Simulation summary

crystal & symmetry & case & method & softest optical mode frequency at q = 0 (negative if unstable) [cm-1] \\
\hline
tetragonal Ti3NbCo2 & P4/mmm & - & PBEsol & 100.6 \\
trigonal Ni2Co4Al3 & P-3m1 & - & PBEsol & 16.70 \\
hexagonal RhCo7 & P-6m2 & - & PET-OMat-S (machine-learned potential) & 119.9 \\
tetragonal MgCo2Ge & P4/mmm & - & PBEsol & 155.2 \\
LuSc2ZnN & P4/mmm & - & HSE06 & 110.9 \\
tetragonal CsRb2MnO4 & I-42m & - & PET-OMat-S (machine-learned potential) & -42.76 \\
hexagonal InCuAl2O4 & P-6m2 & ε_[11-20] = -2.25%, uniaxial & r2SCAN & 60.92 \\
tetragonal CClSb & I4mm & - & rVV10 & 58.68 \\
monoclinic RuAgCu2 & P2/m & - & LDA & 71.87 \\
C18H10Cl2N2O4 & P21/c & - & rVV10 & 26.29 \\
Pb2HgSnS4 & Pmm2 & - & SevenNet-0 (machine-learned potential) & -100.5 \\
rhombohedral KIrSe2 & R-3m & - & PBEsol & 100.6 \\
rhombohedral Hf5Al2N3 & R-3m & - & PBEsol & 53.19 \\
cubic Mo4CoRh & F-43m & - & HSE06 & 83.34 \\
monoclinic NbMo2Pt2Ge6 & Cm & - & PET-OMat-S (machine-learned potential) & 44.45 \\
LiMgSc8Au2Zn4 & P2/m & - & PET-OMat-S (machine-learned potential) & 35.64 \\